Calculated properties

According to DFT-PBEsol, orthorhombic V2W2CN3 (Pmm2) has an energy of formation of -0.65 eV/atom.
At the DFT (r2SCAN) level, orthorhombic tantalum molybdenum silicide TaMoSi (Fmmm) shows an energy of formation of -0.44 eV/atom.
At the rev-vdW-DF2 level, tetragonal magnesium cadmium oxide MgCd3O4 (I4/mmm) (remark: doubtful: it includes the strain energy of another functional's geometry) shows an energy of formation of -1.56 eV/atom.
According to DFT (r2SCAN), tetragonal intermetallic HfTiMnCo (P4mm) has an energy of formation of -0.21 eV/atom.
According to DFT (LDA), AgSn2 (R-3m) has an energy of formation of 0.01 eV/atom.
According to DFT (LDA), monoclinic Rb2K2AuICl2 (P2/m) (remark: doubtful: it includes the strain energy of another functional's geometry) has an energy of formation of -1.45 eV/atom.
At the rev-vdW-DF2 level, rhombohedral intermetallic Sr2Rh3Sn (R-3m) shows an energy of formation of -0.48 eV/atom.
When KCN (Fm-3m) is measured, the formation enthalpy is -113 kJ/mol, or -0.3904 eV/atom (298 K). According to DFT (r2SCAN), orthorhombic KCN (Pnma) has an energy of formation of -0.33 eV/atom.
At the hybrid DFT (HSE06) level, tetragonal intermetallic LuTiAl6 (P4/mmm) (remark: doubtful: it includes the strain energy of another functional's geometry) shows an energy of formation of -0.42 eV/atom.
At the WC level, tetragonal Cd4SSe2Te (I-42m) (remark: doubtful: it includes the strain energy of another functional's geometry) shows an energy of formation of -0.52 eV/atom.
According to DFT (r2SCAN), rhombohedral indium gallium aluminum phosphide InGa3Al4P8 (R3m) has an energy of formation of -0.60 eV/atom.
According to r2SCAN+D3(BJ), ZrGeS3Se (Cmc21) has an energy of formation of -1.06 eV/atom.